amorphous InGaZnO4 (cooled at 270 K/ps), In atom (bonded to 5 O at 2.07 to 2.38 Å), defect-free, quenched sample 1 by HSE06 on r2SCAN geometries (remark: such values missed their lab check, which had only other elements; a learned potential made the glass) → quadrupole coupling C_Q of ¹¹⁵In 214 MHz